When CaLaTi2O6 [Pmn2_1, no. 31] is calculated with DFT (r2SCAN), the saturation magnetisation μ_0M_s is 0.092 T and the spin polarization at EF is 54 %.
We ran r2SCAN+rVV10 on Sr2P [R-3m, no. 166] and found that its saturation magnetisation μ_0M_s is 0.077 T and its spin polarization at EF is 33 %.